[r2SCAN+rVV10] KLiSe2 [I-42d, no. 122]: density of electronic states at εF = 0.14 per eV per atom
[r2SCAN shifted to the HSE06 gap] TaNbO4 [C2/m, no. 12]: calculated blueshift of the absorption onset from the bandgap = 0.31 eV, lowest photon energy with direct absorption coefficient α_dir ≥ 10 μm⁻¹ = 1.36 eV, direct absorption coefficient at 589 nm = 9.5 per μm, ideal solar conversion efficiency of a 0.5 micron thick PV cell without phonon-assisted absorption = 21.4 %
[r2SCAN] V4SnC2Sb [P-6m2, no. 187], 121Sb Mössbauer resonance: Sb Mössbauer isomer shift with respect to InSb = -0.06 mm/s, Sb Mössbauer quadrupole coupling constant e²qQ = 11.26 mm/s, principal component of the electric field gradient at the antimony site = -25.7 ×10²¹ V/m², quadrupole asymmetry parameter for antimony = 0.00
[r2SCAN] SrAg3S3 [R-3, no. 148]: Im ε_inter at ħω = 3 eV = 0.91, Im ε_inter at ħω = 5 eV = 5.3
[r2SCAN shifted to the HSE06 gap] NdP3O9 [C2221]: refractive index along the a axis at 589 nm = 1.64, refractive index nb at 589 nm = 1.63, refractive index along the c axis at 589 nm = 1.61
[r2SCAN] LiCa2InGe2 [Pnma, no. 62]: calculated electronic band gap = 0.20 eV
[r2SCAN] Y2Mg5 [Ibam, no. 72]: Re(ε) at 633 nm = -11, dielectric loss factor ε″ at 633 nm wavelength = 12
[r2SCAN] K3BiF8 [C2/c, no. 15]: cell volume per atom = 16.6 Å^3/atom
[r2SCAN] Zr2NbGa [P4/mmm, no. 123]: L* value = 80, color coordinate a* = 1, color parameter b* = 1, CIELAB chroma C* = 1
[HSE06] BaCu2P2S6 [P-1, no. 2]: calculated Eg (direct) = 3.07 eV, calculated band gap in the presence of spin-orbit coupling = 2.95 eV
[r2SCAN] MgRhCuIn [Pmmm, no. 47]: bandwidth of hyperbolic dispersion = 0.00 eV, average interband contribution to Im(ε) in the 800–2500 nm range = 21
[r2SCAN] BaMnGa3 [Pm-3m, no. 221]: avg. Bader vol. (Ba) = 26.4 Å³, avg. Bader vol. (Mn) = 14.8 Å³, avg. Bader vol. (Ga) = 23.6 Å³
[r2SCAN] CaYAu2 [Amm2, no. 38]: principal component of the electric field gradient at the calcium site = 0.94 ×10²¹ V/m², quadrupole asymmetry parameter for calcium = 0.45, size of the Ca NMR quadrupolar coupling CQ = 0.931 MHz, highest-frequency Ca NQR line = 0.195 MHz, principal component of the electric field gradient at the yttrium site = 1.08 ×10²¹ V/m², quadrupole asymmetry parameter for yttrium = 0.76
[r2SCAN] Sc4ZrAl2 [R-3m, no. 166]: Sc-3d N(EF) per eV per Sc atom = 1.09, Zr-4d N(EF) per eV per Zr atom = 1.00, Al-3p N(EF) per eV per Al atom = 0.21
[r2SCAN] MgNi5Al6 [Cmmm, no. 65]: density of electronic states at εF = 0.29 per eV per atom
[r2SCAN + SOC] RbB3O5 (rubidium triborate) [P2_12_12_1, no. 19]: VB spin splitting = 2 meV, conduction-electron spin splitting = 0.00 meV
[r2SCAN] Zr2C [P-3m1]: density of electronic states at εF = 0.50 per eV per atom
[r2SCAN] MgScAlO4 [Imma, no. 74]: hole effective mass along a = 0.88 m₀, hole effective mass along the c axis = 3.3 m₀, b-axis hole effective mass = 19 m₀
[r2SCAN] MgHf2Au2 [P4/mbm, no. 127]: density of electronic states at εF = 0.51 per eV per atom
[r2SCAN+rVV10] CrHfSe4 [P2/m, no. 10]: elastic constant C11 = 103 GPa, elastic constant C12 = 22.1 GPa, elastic constant C13 = 24.7 GPa, elastic constant C22 = 112 GPa, elastic constant C23 = 23.3 GPa, elastic constant C33 = 43.0 GPa
[r2SCAN + SOC] CaZrO3 (calcium zirconate) [R-3c, no. 167]: VB spin splitting = 0.00 meV, α (VB spin splitting) = 0.00 eV Å, conduction-electron spin splitting = 0.00 meV, spin-splitting coefficient α for conduction electrons = 0.00 eV Å
[r2SCAN] Y2Ag2Zn3 [C2/m, no. 12]: intraband plasma frequency = 3.83 eV, root-mean-square Fermi velocity = 4.87 ×10⁵ m/s, figure of merit ρ0λ = 18.2 ×10⁻¹⁶ Ω m², minimum plasma frequency = 3.16 eV, largest intraband plasma frequency = 4.34 eV, resistivity × MFP along the best axis = 15.0 ×10⁻¹⁶ Ω m²
[HSE06] Cs2RbPu3F12 [R-3m, no. 166]: calculated electronic band gap = 3.11 eV
[r2SCAN+rVV10] RbNaSc2Cl8 [R-3, no. 148]: NN Sc–Cl separation = 2.32 Å, NN Na–Cl separation = 2.77 Å, NN Rb–Cl separation = 3.57 Å
[r2SCAN] YScPd4Sn2 [R-3m]: Im ε_inter at ħω = 3 eV = 8.9, Im ε_inter at ħω = 5 eV = 12
[r2SCAN] Mg3Si2As4 [C2/c, no. 15]: elastic constant C11 = 102 GPa, elastic constant C12 = 27.5 GPa, elastic constant C13 = 36.6 GPa, elastic constant C22 = 105 GPa, elastic constant C23 = 36.8 GPa, elastic constant C33 = 111 GPa
[r2SCAN] PbSn(PO4)2 [P2_1/c, no. 14]: incompressibility = 62 GPa
[r2SCAN] Ta2CuAu [Pmm2, no. 25]: formation energy = -0.03 eV per atom
[r2SCAN] V12FeGa3 [Pmmm, no. 47]: μ_Fe = -1.71 μB
[r2SCAN+U] BiMgFeO5 [P2_1/c, no. 14]: electron effective mass m* = 0.56 m₀
[r2SCAN+rVV10] RbZnBr3 [Cmc21]: E(VB) − E(VB−1) = 0.00 eV
[r2SCAN] Ba2NiRuGa6 [R-3m], 99Ru Mössbauer spectrum: Ru IS vs. Ru metal = -0.36 mm/s, Ru Mössbauer quadrupole coupling constant e²qQ = -0.10 mm/s, principal component of the electric field gradient at the ruthenium site = -1.35 ×10²¹ V/m², quadrupole asymmetry parameter for ruthenium = 0.00